Calculated properties

## magnesium orthostannate in P-3m1, trigonal
GGA-PBEsol results
lowest q = 0 optical phonon frequency ν_opt (minus sign if imaginary): -42.67 cm-1
average high-frequency dielectric constant: 3.768
orientationally averaged refractive index in the long-wavelength limit: 1.941
birefringence Δn (ne − no): 0.099

## Bi2MgCaRb2 in P-4m2, tetragonal
DFT-LDA results
lowest q = 0 optical phonon frequency ν_opt (minus sign if imaginary): 49.99 cm-1

## Cs2HgF5 in P4/mmm
DFT-LDA results
lowest q = 0 optical phonon frequency ν_opt (minus sign if imaginary): 48.19 cm-1

## silver aluminum disulfide in Pna2_1, orthorhombic
r²SCAN results
lowest q = 0 optical phonon frequency ν_opt (minus sign if imaginary): 36.40 cm-1
average high-frequency dielectric constant: 5.223
orientationally averaged refractive index in the long-wavelength limit: 2.285
observed: AgAlS2 (chalcopyrite, I-42d): refractive index = 2.3

## TlSrCsCl6 in P312, trigonal
r²SCAN results
lowest q = 0 optical phonon frequency ν_opt (minus sign if imaginary): 16.37 cm-1
average high-frequency dielectric constant: 2.531
orientationally averaged refractive index in the long-wavelength limit: 1.591
birefringence Δn (ne − no): -0.072

## KHCl2 in R-3m, rhombohedral
HSE results
lowest q = 0 optical phonon frequency ν_opt (minus sign if imaginary): 27.64 cm-1

## YN in P63/mmc, +3% shear strain between [1-100] and [11-20]
GGA-PBEsol results
lowest q = 0 optical phonon frequency ν_opt (minus sign if imaginary): 123.1 cm-1

## Au3Cu5 in Cmmm, -2.4% biaxial strain in the (001) plane
r²SCAN results
lowest q = 0 optical phonon frequency ν_opt (minus sign if imaginary): 52.14 cm-1